We ran ωB97M-V/SMD//B3LYP-D4 on the second intermediate in the aqueous cleavage of the Si-Si bond of Si(OH)3-SiH3 (a cluster model of silicon) by OH⁻ (1 further explicit water, etchant at 1 mol/L, associative path; at this point: with the bond broken and a new group on the center) and found that its intrinsic atomic orbital charge on the central Si is 1.95 e and its intrinsic atomic orbital charge on the leaving Si is -0.28 e.
We ran ωB97M-V/SMD//B3LYP-D4 on the second intermediate in the aqueous cleavage of the Si-Si bond of Si(SiH3)2(OH)-SiH3 (a cluster model of silicon) by H2F3⁻ (3 further explicit waters, etchant at 1 mol/L, associative path; at this point: with the bond broken and a new group on the center) and found that its intrinsic atomic orbital charge on the central Si is 1.09 e, its intrinsic atomic orbital charge on the leaving Si is -0.24 e and its Si-F Wiberg bond order (new bond) is 0.59.
We ran ωB97M-V/SMD//B3LYP-D4 on the third transition state in the aqueous cleavage of the Si-Si bond of SiH2(OH)-SiH2PH2 (a cluster model of phosphorus-doped silicon) by HF2⁻ (3 further explicit waters, etchant at 1 mol/L, associative path; at this point: 3 H transfers) and found that its intrinsic atomic orbital charge on the central Si is 1.41 e and its intrinsic atomic orbital charge on the leaving Si is 0.01 e.
We ran ωB97M-V/SMD//B3LYP-D4 on the third transition state in the aqueous cleavage of the Si-Si bond of Si(SiH3)(NH2)(OH)-SiH3 (a cluster model of silicon with nitrogen) by OH⁻ (3 further explicit waters, etchant at 1 mol/L, associative path; at this point: H transfer) and found that its intrinsic atomic orbital charge on the central Si is 1.47 e and its intrinsic atomic orbital charge on the leaving Si is -0.04 e.
We ran ωB97M-V/SMD//B3LYP-D4 on the fourth transition state in the aqueous cleavage of the Si-Si bond of SiH3-SiH3 (a cluster model of silicon) by F⁻ (3 further explicit waters, etchant at 1 mol/L, associative path; at this point: H transfer) and found that its intrinsic atomic orbital charge on the central Si is 1.06 e and its intrinsic atomic orbital charge on the leaving Si is -0.02 e.
We ran ωB97M-V/SMD//B3LYP-D4 on the third transition state in the aqueous cleavage of the Si-Ge bond of SiH(GeH3)F-GeH3 (a cluster model of SiGe) by water (3 further explicit waters, in pure water, associative path; at this point: H transfer) and found that its intrinsic atomic orbital charge on the central Si is 1.30 e and its intrinsic atomic orbital charge on the leaving Ge is -0.18 e.
When the third transition state in the aqueous cleavage of the Si-H bond of Si(OH)3-H by F⁻ (3 further explicit waters, etchant at 1 mol/L, associative path; at this point: H transfer) is calculated with ωB97M-V/SMD//B3LYP-D4, the intrinsic atomic orbital charge on the central Si is 1.96 e and the intrinsic atomic orbital charge on the leaving H is -0.45 e.
We ran ωB97M-V/SMD//B3LYP-D4 on the third transition state in the aqueous oxidation of the Si-Sn bond of SiH2(OH)-SnH3 (a cluster model of SiGeSn) by HO2⁻ (3 further explicit waters, etchant at 1 mol/L, multistep oxidation; at this point: Sn-O forms and O-O breaks) and found that its intrinsic atomic orbital charge on the central Si is 1.37 e and its intrinsic atomic orbital charge on the leaving Sn is -0.15 e.
We ran ωB97M-V/SMD//B3LYP-D4 on the second intermediate in the aqueous cleavage of the Si-Si bond of Si(OH)2F-SiH3 (a cluster model of silicon) by F⁻ (3 further explicit waters, etchant at 1 mol/L, associative path; at this point: with the bond broken and a new group on the center) and found that its intrinsic atomic orbital charge on the central Si is 2.04 e and its intrinsic atomic orbital charge on the leaving Si is -0.24 e.
We ran ωB97M-V/SMD//B3LYP-D4 on the second intermediate in the aqueous cleavage of the Si-Si bond of Si(SiH3)(OH)2-SiH3 (a cluster model of silicon) by NH3 (3 further explicit waters, etchant at 1 mol/L, associative path; at this point: with the bond broken and a new group on the center) and found that its intrinsic atomic orbital charge on the central Si is 1.47 e, its intrinsic atomic orbital charge on the leaving Si is -0.26 e and its Si-N Wiberg bond order (new bond) is 0.57.
When the fourth transition state in the aqueous cleavage of the Si-Sn bond of SiH2(OH)-SnH3 (a cluster model of SiGeSn) by HF (3 further explicit waters, etchant at 1 mol/L, associative path; at this point: H transfer) is calculated with ωB97M-V/SMD//B3LYP-D4, the intrinsic atomic orbital charge on the central Si is 1.45 e and the intrinsic atomic orbital charge on the leaving Sn is 0.09 e.
When the intermediate in the aqueous cleavage of the Si-C bond of Si(CH2SiH3)(OH)2-CH2SiH3 (a cluster model of SiC or SiCO) by water (helped by H2PO4⁻) (3 further explicit waters, etchant at 1 mol/L, dissociative path; at this point: with the bond broken and nothing in its place) is calculated with ωB97M-V/SMD//B3LYP-D4, the intrinsic atomic orbital charge on the central Si is 1.73 e and the intrinsic atomic orbital charge on the leaving C is -0.89 e.
When the fourth transition state in the aqueous cleavage of the Si-Si bond of SiF-Si under the dimer of a nine-atom cage cut from Si(100) and capped with H (a cluster model of silicon) by F⁻ (3 further explicit waters, etchant at 1 mol/L, associative path; at this point: H transfer) is calculated with ωB97M-V/SMD//B3LYP-D4, the intrinsic atomic orbital charge on the central Si is 1.19 e and the intrinsic atomic orbital charge on the leaving Si is -0.16 e.
We ran ωB97M-V/SMD//B3LYP-D4 on the intermediate in the aqueous cleavage of the Si-Si bond of SiF-Si under the dimer of a nine-atom cage cut from Si(100) and capped with H (a cluster model of silicon) by water (3 further explicit waters, in pure water, direct path with no adduct; at this point: with the bond broken and a new group on the center) and found that its intrinsic atomic orbital charge on the central Si is 1.15 e, its intrinsic atomic orbital charge on the leaving Si is -0.29 e and its Si-O Wiberg bond order (new bond) is 0.73.
When the TS3 structure on the Si–Ge cleavage pathway of Si(GeH<sub>3</sub>)(OH)<sub>2</sub>-GeH<sub>3</sub> (a molecular model of SiGe) reacting with HF in water (3 further explicit waters, etchant at 1 mol/L, associative path; at this point: H transfer) is calculated with ωB97M-V/SMD//B3LYP-D4, the intrinsic atomic orbital charge on the central Si is 1.61 e and the intrinsic atomic orbital charge on the leaving Ge is -0.21 e.
When the second intermediate in the aqueous cleavage of the Si-Si bond of SiH(OSiH3)(SiH3)-SiH3 (a cluster model of silicon's native oxide) by OH⁻ (3 further explicit waters, etchant at 1 mol/L, associative path; at this point: with the bond broken and a new group on the center) is calculated with ωB97M-V/SMD//B3LYP-D4, the intrinsic atomic orbital charge on the central Si is 1.18 e and the intrinsic atomic orbital charge on the leaving Si is -0.24 e.